Simulation summary

According to OFR2, Y4Ir2Pd [R-3m] (remark: doubtful: it includes the strain energy of another functional's geometry) has an E_form of -0.85 eV/atom.
According to r2SCAN+rVV10, NiCo2Ru [P4/mmm, tetragonal] (remark: doubtful: it includes the strain energy of another functional's geometry) has an E_form of 0.10 eV/atom.
According to optB88-vdW, ordered Hf0.5Zr0.5Se5 [Amm2, orthorhombic] has an E_form of -0.71 eV/atom.
According to revTPSS, ordered Mg0.5Cd0.5S [Cm, monoclinic] (remark: doubtful: it includes the strain energy of another functional's geometry) has an E_form of -1.02 eV/atom.
At the r2SCAN level, AlPt2Cr [P4/mmm, tetragonal] shows an E_form of -0.74 eV/atom.
At the r2SCAN+SOC level, SrGa5 [P6/mmm] (remark: doubtful: it includes the strain energy of another functional's geometry) shows an E_form of -0.26 eV/atom.
According to r2SCAN, CaSr3Ba2 [Amm2, orthorhombic] has an E_form of 0.03 eV/atom.
At the HSE06 level, W2Cr2CN3 [P-6m2] shows an E_form of 0.09 eV/atom.
Experiment gives Li2SeO4 (R-3) a formation enthalpy of -1127.7 kJ/mol (single crystal, 298.15 K, solution calorimetry). At the SOGGA level, Li2SeO4 [P4122] (remark: doubtful: it includes the strain energy of another functional's geometry) shows an E_form of -1.39 eV/atom.
At the PET-OMat-S (machine-learned potential) level, CuZn3Mg2Sr2Si4 [Cm, monoclinic] shows an E_form of -0.25 eV/atom.
At the PBEsol level, K4IBrCl2F4 [Amm2] shows an E_form of -1.89 eV/atom.
At the HSE06 level, In2MgSiO6 [I4/m, tetragonal] shows an E_form of -2.04 eV/atom.